[DFT (PBEsol)] Na3LiH4Te4 [P1] (remark: without LO-TO splitting): maximum zone-center phonon frequency (no LO-TO splitting) = 2022 1/cm
[HSE06 hybrid DFT] trigonal Sc2S [P-3m1], under uniaxial strain of +3.6% in the [1-100] direction (remark: without LO-TO splitting): maximum zone-center phonon frequency (no LO-TO splitting) = 334 1/cm